Simulation summary

| crystal | space group | method | remark | energy of mixing from PtNiSi2 and PtNiGe2 in the P4mm structure [meV/atom] |
|---|---|---|---|---|
| NiPtSiGe | P4mm, No. 99 | PBE | doubtful: it includes the strain energy of another functional's geometry | 15.03 |